DFT results

(031) orthorhombic Zr₉CoPd₉Pb₈Bi surface (Imm2, orthorhombic) by GGA-PBEsol → surface energy 1.59 J/m2